DFT results

According to LDA, Zr$_3$Te$_2$Se in Cmcm (remark: doubtful: it includes the strain energy of another functional's geometry) has an energy relative to the composition-weighted average of ZrTe and ZrSe in their P63/mmc forms of 39.57 meV atom⁻¹.